Simulation summary

* Zr4C2SbAs (P-6m2): r2SCAN meta-GGA (remark: metallic, and in good metals electrons carry most of the heat) carrier thermal conductivity at 300 K according to the Wiedemann–Franz law 8.7 W/m·K, ratio of bulk to shear moduli (K/G) 2.42, v_l 5.82 km s⁻¹, shear wave velocity 3.00 km s⁻¹, average elastic wave velocity v_m 3.36 km s⁻¹, Debye temperature 388 K, minimal lattice thermal conductivity (k_min) 0.99 W/m·K